Calculated properties

compound, space group, functional, result
Fe8Ge2B3, Pmmn, r2SCAN, mean Bader charge (Fe) 0.35 e; mean Bader charge (Ge) -0.44 e; mean Bader charge (B) -0.63 e
RbPtPb, C2/m, r2SCAN, mean Bader charge (Rb) 0.74 e; mean Bader charge (Pt) -0.79 e; mean Bader charge (Pb) 0.05 e